r²SCAN predicts that Zn3Mo3N (Fd-3m) has a modulus of elasticity in shear of 124 GPa and a modulus of elasticity of 316 GPa.
r²SCAN predicts that SnIn2ZnSb4 (I-42m) has a modulus of elasticity in shear of 24 GPa and a modulus of elasticity of 62 GPa.
r²SCAN+rVV10 gives AlCu2BSe4 (I-4) a modulus of elasticity in shear of 40 GPa and a modulus of elasticity of 104 GPa.
r²SCAN predicts that D022 Al3V (I4/mmm) has a modulus of elasticity in shear of 111 GPa and a modulus of elasticity of 260 GPa.
r²SCAN predicts that Ni8La16O33 (I-4) has a modulus of elasticity in shear of 69 GPa and a modulus of elasticity of 175 GPa.
r²SCAN+rVV10 predicts that CdBaGeTe4 (Ama2) has a modulus of elasticity in shear of 13 GPa and a modulus of elasticity of 33 GPa.
r²SCAN+rVV10 predicts that monoclinic GeAs (C2/m) has a modulus of elasticity in shear of 25 GPa and a modulus of elasticity of 60 GPa.
r²SCAN+rVV10 gives PdAgNaSe2 (Cmc2_1) a modulus of elasticity in shear of 16 GPa and a modulus of elasticity of 43 GPa.
r²SCAN+rVV10 gives SnCdSbAs (Cc) a modulus of elasticity in shear of 22 GPa and a modulus of elasticity of 59 GPa.
r²SCAN gives ordered Sn0.25Ge0.25Si0.5 (I-42d) a modulus of elasticity in shear of 51 GPa and a modulus of elasticity of 125 GPa.
r²SCAN+rVV10 predicts that α-AgSbS2 (C2/c) has a modulus of elasticity in shear of 12 GPa and a modulus of elasticity of 31 GPa.
GGA-PBEsol predicts that rock-salt YTe (Fm-3m) has a modulus of elasticity in shear of 24 GPa and a modulus of elasticity of 64 GPa.